[r²SCAN+rVV10//rev-vdW-DF2] the reaction CCHCH2CHCCCH2CO* → CH2CCCHCH2CHC* + CO* on Ir(111) (remark: not checked against measurements): reaction energy with each species adsorbed separately = -0.64 eV
[rev-vdW-DF2] reaction Mo(PhMe)* → Mo* + PhMe* on Mo(110) (remark: this method puts whole depositions too far uphill): reaction energy with each species adsorbed separately = -0.02 eV
[HSE06-D3(BJ)//r²SCAN+rVV10] amorphous SiO2 with 4.1 OH/nm², reaction O-H* + Si3H8 → O-SiH2(SiH3)* + SiH4, 1.45 nm² supercell (remark: not checked against measurements; one patch of a glass that a learned potential made; the slab has a lower form): ΔE, separated reactants → adsorbed products = -1.31 eV, ΔE, separated reactants → separated products = -1.13 eV, by-product desorption energy = 0.18 eV
[r²SCAN+rVV10] H/Si(110) at a coverage of one H on every top-layer Si atom, etch step F2(g) → F (on a further H) + F (on the site's own Si), with the surface's Si-Si (the named bond) and Si-H parted, which frees HF (the first reaction of F2 near the Si-Si back bond of (*Si)(*SiH)2SiF), 1.25 nm² surface cell (remark: not checked against measurements): energy change on forming the product from the separated reactants = -6.09 eV
[optB88-vdW//rev-vdW-DF2] *CH3CNHCH3 → *CH3CNHCH2 + *H over Ru(0001) (remark: not checked against measurements): reaction energy with each species adsorbed separately = 0.05 eV
[RPBE//rev-vdW-DF2] SiF3CH3* → CH3* + SiF3* on Si-terminated Mo3Si(110) (remark: not checked against measurements): reaction energy with each species adsorbed separately = -0.08 eV
[r²SCAN+rVV10] (111) surface of aluminum carrying 3.6 I per nm² on the terrace, etch step *AlI + *I → AlI2(g) (the Al is an adatom, and takes I from the terrace), 1.10 nm² surface cell (remark: not checked against measurements; another form of the site takes a further ligand with no barrier; other bonds change too): ΔE_rxn before desorption of the products = -0.30 eV
[rev-vdW-DF2] hydrogen transfer from CH3CH2CH2C* to the Sc/Si-terminated ScSi(010) surface (c < a < b axis convention) to give CH3CH2CHC* and H* (remark: not checked against measurements; the program warned about an electronic state): reaction energy with each species adsorbed separately = -0.02 eV
[rev-vdW-DF2] the reaction SiHCl3* → SiHCl2* + Cl* on Co/Si-terminated CoSi2(110) (remark: not checked against measurements): reaction energy with each species adsorbed separately = -0.89 eV
[RPBE//r²SCAN+rVV10] clean TiN(100), reaction Mo(MeCp)(CO)2(NO) → Mo(MeCp)(CO)2* + NO* (Mo(MeCp)(CO)2(NO) = dicarbonyl(methylcyclopentadienyl)(nitrosyl)molybdenum), 1.16 nm² supercell (remark: not checked against measurements): annealed-surface reaction energy, separated reactants to adsorbed products = 0.77 eV
[PBE0-D3(BJ) on r²SCAN+rVV10 geometries] amorphous Si40O40N18C10H14 cell representing SiOCN with 11 at.% H, reaction Si-N + H2O → Si-OH + H-N of one molecule with one Si-N bond, at one Si–N bond (1.68 Å) chosen for its low-lying transition state, where the attacked Si has 3 O and 1 N neighbors and the leaving N has 1 H and 2 Si, at 118° and 125° to the bond (remark: the same calculation in r2SCAN+rVV10 missed its lab check on reaction energies; the glass is a bond-switching model; the attacked bond doesn't fully break): reaction energy relative to the gas-phase molecule and the pristine glass (negative = exothermic) = -1.01 eV
[rev-vdW-DF2//r²SCAN+rVV10] bare W(110) surface, reaction [C5H4N]* + Hf(MeCp)2Me(OMe) → Me* + [C5H4N]Hf(MeCp)2(OMe)* (Hf(MeCp)2Me(OMe) = methoxo(methyl)bis(methylcyclopentadienyl)hafnium) at a full inhibitor layer of pyridine (bound by pyridine → C5H4N* + ½ H2; 4.7 per nm²), less one molecule per cell,, 1.48 nm² supercell (remark: not checked against measurements): ΔE, separated reactants → adsorbed products = -0.13 eV
[rev-vdW-DF2] surface reaction RhCl(CO)2(ads) + AlI2(ads) → Rh(CO)2(ads) + AlClI2(ads) on Al/Rh-terminated RhAl(110) (remark: this method puts whole depositions too far uphill; a pose with a barely broken bond is lower): reaction energy with each species adsorbed separately = -0.78 eV
[r²SCAN+rVV10//rev-vdW-DF2] the reaction CH2OH* → HCHO* + H* on Si-terminated Mo5Si3(110) (remark: not checked against measurements): reaction energy with each species adsorbed separately = -1.08 eV
[HSE06-D3(BJ)//r²SCAN+rVV10] amorphous HfO2 with 6.7 OH/nm², reaction O-H* + HfCp2Me2 → O-Hf(C5H5)Me2* + CpH (HfCp2Me2 = bis(cyclopentadienyl)dimethylhafnium) at a full inhibitor layer of butanethiol (bound by BuSH + OH* → C4H9S* + H2O; 3.3 per nm²), 1.19 nm² supercell (remark: not checked against measurements; a surface atom is drawn up, over an unknown barrier; one patch of a glass that a learned potential made): ΔE, separated reactants → adsorbed products = 1.10 eV
[HSE06-D3(BJ)//r²SCAN+rVV10 with a ωB97M-V cluster correction] Si0.5Ge0.5(100)-(2×1), with one H on each dimer atom, etch step (*Ge)2SiH2 + H(g) → (*Ge)SiH3 + *Ge• (H• breaking the Si-Ge back bond, from the Si side; once the site has reacted with 1 H2), reactant-state bonds at one Si centre: r(Si–H) = 1.49/1.49 Å, r(Si–Ge) = 2.38/2.38 Å, cell area = 1.22 nm² (remark: not checked against measurements; one random arrangement of the alloy): energy of the product relative to the separated reactants = -1.28 eV
[rev-vdW-DF2] surface dissociation step SiHI3* + * → SiI3* + H* on Co/Si-terminated CoSi(100) (remark: not checked against measurements; an adsorbate has partly split): reaction energy with each species adsorbed separately = -0.04 eV
[rev-vdW-DF2] reaction Ni(tmeda)Cl2* + BH2* → Ni(tmeda)Cl* + BH2Cl* on Ni(111), tmeda: tetramethylethylenediamine (remark: this method puts whole depositions too far uphill): reaction energy with each species adsorbed separately = -0.78 eV
[HSE06-D3(BJ)//r²SCAN+rVV10] amorphous Al2O3 with 7.2 OH/nm², reaction Hf(OtBu)4 → Hf(OtBu)3* + OtBu* (Hf(OtBu)4 = tetrakis(tert-butoxo)hafnium), 2.22 nm² supercell (remark: not checked against measurements; one patch of a glass that a learned potential made; other bonds change too; the slab has a lower form): annealed-surface reaction energy, separated reactants to adsorbed products = -2.01 eV
[RPBE//rev-vdW-DF2] surface decomposition of MoOBr* to MoO* + Br* on the Si termination of tetragonal-phase MoSi2(112) (remark: this method puts whole depositions too far uphill): reaction energy with each species adsorbed separately = 0.08 eV
[r²SCAN+rVV10//rev-vdW-DF2] CH3OH(ads) → CH2OH(ads) + H(ads) on Si-terminated IrSi(011) (axes b < a < c) (remark: not checked against measurements): reaction energy with each species adsorbed separately = 0.08 eV
[RPBE//r²SCAN+rVV10] 4H-polytype SiC, (000-1) surface with bilayer steps, remaining dangling bonds terminated by H, reaction SiH2Cl2(g) → SiH2Cl* + Cl* (dissociative adsorption) at two neighbouring atoms of a step's edge (bare Si and bare Si), 2.62 nm² surface cell (remark: not checked against measurements; a structure isn't fully relaxed; its electronic state is in doubt): E(product) − E(separated reactants) = -2.11 eV
[rev-vdW-DF2] the reaction SiH2Cl2* → SiHCl2* + H* on Si-terminated PtSi(011) (axes b < a < c) (remark: not checked against measurements): reaction energy with each species adsorbed separately = -1.32 eV
[rev-vdW-DF2//r²SCAN+rVV10] a-Si3N4 slab carrying 4.3 F and 4.3 NH per nm² of surface, etch step (*N)SiF3 + F2(g) → *NF + SiF4(g) (F2 breaking the last Si-N back bond; once the site has reacted with 2 HF), at the Si atom initially coordinated to three F at 1.57, 1.58 and 1.58 Å and one N at 1.67 Å, breaking the 1.67 Å bond, 1.16 nm² supercell (remark: not checked against measurements; its edge-sharing tetrahedra may be unusually reactive; one patch of a glass that a learned potential made; one site of one small amorphous model; the surface is metastable, as it has a lower form): E(separated products) − E(separated reactants) = -2.85 eV
[ωB97M-V//r²SCAN+rVV10] MgF2(110), ligand transfer F* + SiHCl(CH3)2 → Cl* + SiHF(CH3)2, which hands Cl to a top Mg atom (originally bonded to 5 F), 1.58 nm² cell (remark: not checked against measurements; the ligand ends on another atom): E_rxn, isolated reactants to isolated products = -0.06 eV, E_des of the gaseous product = 0.57 eV
[rev-vdW-DF2] dissociation of adsorbed RuH2(PF3) into RuH(PF3)* and H* on Al-terminated RuAl(100) (remark: this method puts whole depositions too far uphill): reaction energy with each species adsorbed separately = 0.76 eV
[rev-vdW-DF2] elementary step cyclo[CH(CH2CH3)CH2CH2CH2CH2]* → cyclo[C(CH2CH3)CH2CH2CH2CH2]* + H* on the Rh(211) surface (remark: not checked against measurements): reaction energy with each species adsorbed separately = -0.24 eV
[RPBE//rev-vdW-DF2] elementary step MoO(NH3)Cl4* → MoO(NH3)Cl3* + Cl* on β-Mo2N(001) (Mo/N termination) (remark: this method puts whole depositions too far uphill): reaction energy with each species adsorbed separately = -2.26 eV
[r²SCAN+rVV10//rev-vdW-DF2] the reaction CH3NH* → CH3N* + H* on Ru/Si-terminated CsCl-type RuSi(110) (remark: not checked against measurements): reaction energy with each species adsorbed separately = -0.22 eV
[RPBE//rev-vdW-DF2] the reaction CH3NH2* → CH3* + NH2* on Si-terminated ZrSi2(021) (axes c < a < b) (remark: not checked against measurements): reaction energy with each species adsorbed separately = -1.62 eV
[r²SCAN+rVV10] hydroxylated m-ZrO2(-111) surface (4.5 bridging OH/nm²), reaction O-H* + HfCl4 → O-HfCl3* + HCl, 1.33 nm² supercell (remark: not checked against measurements): ΔE, separated reactants → adsorbed products = -2.41 eV, ΔE, separated reactants → separated products = -1.85 eV, by-product desorption energy = 0.56 eV
[optB88-vdW//rev-vdW-DF2] CHCHC* → CHC* + CH* on Co(0001) (remark: not checked against measurements): reaction energy with each species adsorbed separately = -0.05 eV